Formula	Space group	System	Functional	Total magnetic moment in charge state 0 [Bohr magnetons]	Total magnetic moment in charge state -2 [Bohr magnetons]
beta-Si$_3$N$_4$	P6$_3$/m	germanium–germanium complex (Ge$_{Si}$–Ge$_{Si}$)	DFT-HSE06	0	0